When a F_i-Sb_Si pair in zinc-blende Si0.5Ge0.5 (an ordered alloy, charge 0, Cs symmetry, local vibrational mode: the 5th highest of 5 found about its light atoms, in a phonon gap) is calculated with DFT-r2SCAN (remark: the defect has a further local mode, which wasn't calculated), the share of the mode's kinetic energy (on the defect's F) is 0.57, the share of the mode's kinetic energy (on a nearby Ge, the higher in share of 2 such) is 0.07, the share of the mode's kinetic energy (on a nearby Ge, the lower in share of 2 such) is 0.07 and the angle of the motion from a ⟨110⟩ direction (for the defect's F) is 1 degrees.

When SiClI3* dissociation into SiI3* and Cl* on the Si-terminated C49-TiSi2(021) surface (a < c < b) is calculated with rev-vdW-DF2 (remark: not checked against measurements; the surface itself rearranges; an adsorbate has partly split), the reaction energy (each species adsorbed separately) is -1.71 eV.

When an O atom (bonded to 3 Ga; 2.55 Å from the defect) (the lower in coupling of 2 such) at an O vacancy holding one H (charge +1; as H on metal; the missing O was bonded to 3 Ga; nearest metals Ga at 1.9 Å, Ga at 2.1 Å, Ga at 2.1 Å, Ga at 3.0 Å and Ga at 3.2 Å) in amorphous Ga2O3 is calculated with HSE06 on r2SCAN geometries (remark: such values missed their lab check; a learned potential made the glass), the quadrupole coupling C_Q of ¹⁷O is 4.81 MHz.

We ran HSE06 on r2SCAN geometries on an O atom (bonded to 2 In and 1 Ga; 3.76 Å from the defect) at interstitial H (charge +1; as a hydroxyl; nearest metals In at 2.5 Å, In at 2.5 Å, In at 2.6 Å, In at 3.1 Å and Ga at 3.3 Å) in amorphous In-Ga-Zn-O (In:Ga:Zn = 3:2:1) (remark: such values missed their lab check; a learned potential made the glass) and found that its quadrupole coupling C_Q of ¹⁷O is 4.71 MHz.

We ran TASK on Si on Hf's site near the interface of monoclinic HfO2(001) on amorphous SiO2 (1.3 Å into monoclinic HfO2 from interface 1, site bonded to 7 O) (remark: one site in one model; a metastable level in HSE06; involves a charge at which the stack's own anions bond to each other; the same calculation in HSE06 missed its lab check) and found that its transition level above valence band of monoclinic HfO2 (+2/+1) is 0.46 eV.

When P on Si's site next to a vacancy of Si in 4H-SiC (space group P63mc) (on the hexagonal site of Si and the quasi-cubic site of Si, net spin 3 μB at charge 0 and 2 μB at charge -1, in a metastable form at charge -1) is calculated with HSE06 + one-dimensional multiphonon theory (remark: the spin is unsure; other routes probably dominate; such values missed their lab check badly, and real capture can be far faster), the direct multiphonon capture cross-section at 300 K (hole capture at charge -1) is 8.6e-23 cm², the direct multiphonon capture cross-section at 150 K (hole capture at charge -1) is 7.9e-23 cm², the direct multiphonon capture cross-section at 450 K (hole capture at charge -1) is 2e-22 cm², the direct multiphonon capture coefficient at 300 K (hole capture at charge -1) is 7.8e-16 cm³/s and the activation energy of the capture cross-section near 300 K (hole capture at charge -1) is 0.03 eV.

When tetragonal (P42/nmc) ZrO2 with Nd on 6.25% of the cation sites and compensating vacancies on 1.56% of the O sites (clamped to the polar phase's (111) plane at +2% biaxial strain, in its own lowest orientation, one quasi-random Zr30Nd2O63 cell) is calculated with r2SCAN+rVV10 (remark: the tetragonal cell is distorted, and is tetragonal only on average), the mean Born effective charge of Nd is 4.12 e, the mean Born effective charge of Zr is 5.36 e and the mean Born effective charge of O is -2.68 e.

We ran DFT-r2SCAN on monoclinic ZrO2 (P21/c) containing Al dopants clustered on neighbouring sites at 12.5% of the cation sites, with vacancies on 3.12% of the O sites compensating their charge (Zr28Al4O62 cell at its equilibrium lattice parameters) and found that its mean static permittivity (at fixed strain) is 19.6, its lowest principal static permittivity (at fixed strain) is 16.9, its middle principal static permittivity (at fixed strain) is 19.3 and its highest principal static permittivity (at fixed strain) is 22.7.

When S_i in RuO2 (space group #136) (lowest-energy S interstitial, CN = 3 O, off-lattice displacement of host Ru) is calculated with DFT-r2SCAN (remark: run without spin, though r2SCAN would give the crystal moments), the shortest S-O distance is 1.50 Å and the distance of S from the nearest ideal Ru site (a vacated one) is 0.70 Å.

We ran r2SCAN ΔSCF on r2SCAN+rVV10 geometries on a Zr atom (in C9H17N2Zr; bonded to 2 N and 5 C, and to N of the surface) of the adsorbed product of the step ZrCp(NMe2)3 → Zr(C5H5)(NMe2)2* + NMe2* on bare (100) face of TiN (coverage 0.86 × 10¹⁴ cm⁻²) (remark: not checked against measurements; the program warned about the relaxation's electronic state; the product may have lower forms; less sure for a transition metal in a compound) and found that its core-level Zr 3d5/2 binding-energy shift (relative to Zr bonded to 3 N and 5 C in gaseous ZrCp(NMe2)3, after adding the adsorbate-free surface's work function) is -2.71 eV, its initial-state part of the Zr 3d5/2 shift (relative to Zr bonded to 3 N and 5 C in gaseous ZrCp(NMe2)3, after adding the adsorbate-free surface's work function) is 0.26 eV and its final-state (screening) part of the Zr 3d5/2 shift (relative to Zr bonded to 3 N and 5 C in gaseous ZrCp(NMe2)3, after adding the adsorbate-free surface's work function) is -2.97 eV.

We ran rev-vdW-DF2 on the band of the Hf-N stretch of NH bonded to Al and Hf (one mode per cell) at the reacting site after the step N-H* + N-Hf(NH2)3* → (N)2Hf(NH2)2* + NH3 (earlier: HfCl4 binds at N-H and loses Cl as HCl, then NH3 replaces the grafted group's Cl with NH2, releasing HCl (three times)) on AlN(10-10) surface with each top-layer Al capped by one NH2 and each top-layer N by one H (lateral cell size 0.9 nm²) (remark: the product may have lower forms) and found that its mean length of the stretching bonds is 2.057 Å.

When a Ga atom (with a share of the trapped electrons; neighbours O at 1.91, 1.98 and 2.02 Å; nearest metal Ga at 2.65 Å; 1.55 Å from the defect) at an O vacancy holding one H (charge -1; as H on metal; the missing O was bonded to 2 Ga and 1 Zn; nearest metals Ga at 1.5 Å, Ga at 1.5 Å, Zn at 2.1 Å, Zn at 3.5 Å and Zn at 3.6 Å) in amorphous In-Ga-Zn-O (In:Ga:Zn = 1:4:1) is calculated with LAK ΔSCF on r2SCAN geometries (remark: not checked against measurements; a learned potential made the glass; metals trap two of the electrons, and in HSE06 such forms are almost never as stable as charge +1; without the cell's charged background, about 0.2 eV higher per unit of positive charge), the core-level Ga 2p binding-energy shift (relative to its element's mean in the defect-free film) is -0.52 eV.